DFT results

At the DFT-r2SCAN level, tetragonal ScAg3Au12 intermetallic (P4/mmm, No. 123) shows a color coordinate L* of 85, an a* value of 9, a CIELAB b* of 19 and a metric chroma C*_ab of 21.
At the DFT-r2SCAN level, hexagonal Zr3Co2NiAl3 intermetallic (P-62m, No. 189) shows a color coordinate L* of 82, an a* value of 1, a CIELAB b* of 4 and a metric chroma C*_ab of 4.
At the DFT-r2SCAN level, hexagonal barium platinum phosphide BaPtP (P-6m2, No. 187) shows a color coordinate L* of 80, an a* value of -7, a CIELAB b* of 20 and a metric chroma C*_ab of 22.
According to DFT-r2SCAN, orthorhombic ZrMnAl2 intermetallic (Cmcm, No. 63) has a color coordinate L* of 78, an a* value of 1, a CIELAB b* of 1 and a metric chroma C*_ab of 1.
According to DFT-r2SCAN, Zr3Cu2In3 (P-62m) has a color coordinate L* of 78, an a* value of -2, a CIELAB b* of 5 and a metric chroma C*_ab of 6.
According to DFT-r2SCAN, orthorhombic rhodium palladium germanide RhPdGe2 (Pmc21, No. 26) has a color coordinate L* of 78, an a* value of -1, a CIELAB b* of 0.00 and a metric chroma C*_ab of 1.
According to r²SCAN+rVV10, monoclinic AsSbSe2Y4 (P2/m, No. 10) has a color coordinate L* of 56, an a* value of -2, a CIELAB b* of -10 and a metric chroma C*_ab of 10.
At the DFT-r2SCAN level, ScAg2Sn (Pmmn) shows a color coordinate L* of 79, an a* value of -1, a CIELAB b* of 8 and a metric chroma C*_ab of 8.